| Formula | Case | Theory | Remark | Isotropic ¹³⁹La hyperfine coupling a [MHz] | Axial ¹³⁹La hyperfine coupling b (A∥ = a + 2b) [MHz] |
|---|---|---|---|---|---|
| hexagonal lanthanum(III) oxide | N_O–Sr_La pair, charge +3, spin 1/2, on the O site with 4 La at a mean 2.39 Å, about C1 symmetry, nucleus: La with 6 O at 2.36 to 2.60 Å and 1 N at 2.68 Å, 2.68 Å from the atom with the most spin, mean of 2 alike | DD-PBE0 on HSE06 geometries | the isotropic part lacks core polarization | -11.2 | 1.24 |